Computed values

tetragonal SnTa<sub>2</sub> [No. 139] by HSE06 (remark: without LO-TO splitting) → highest-frequency Γ mode without LO–TO splitting 200 cm-1
tetragonal Ga<sub>2</sub>NiPtCa [No. 119] by MS-PBEl → E<sub>form</sub> -0.64 eV atom⁻¹
cubic Zr<sub>3</sub>Sb [No. 221] by HSE06 → density of states N(E) averaged over approximately E<sub>F</sub> ± 0.2 eV 1.122 states/eV per atom, Fermi velocity averaged over the Fermi surface 3.060 10⁵ m/s
trigonal PbCoRuO<sub>6</sub> [No. 149], at 8 gigapascals by PBEsol (remark: doubtful) → wavenumber of the lowest-lying optical phonon at the Brillouin zone centre (negative if imaginary) 51.96 cm-1
rhombohedral Al<sub>7</sub>PAs<sub>5</sub>Sb [No. 160] by r²SCAN+D3(BJ) → calculated direct gap E<sub>g</sub>,dir 1.228 eV
tetragonal TaGaBa<sub>2</sub>O<sub>6</sub> [No. 123] by PBEsol → calculated band gap E<sub>g</sub> 1.14 eV
rhombohedral nickel trifluoride [No. 167] by r2SCAN → theoretical density 4.510 g/cm3, average nearest-neighbor distance 1.858 Å, unit-cell parameter a 4.787 Å, unit-cell parameter c 12.88 Å, average distance from the Ni site to its 6 nearest neighbors 1.858 Å
tetragonal In<sub>5</sub>AgLa [No. 123] by r2SCAN → density of states N(E) averaged over approximately E<sub>F</sub> ± 0.2 eV 0.434 states/eV per atom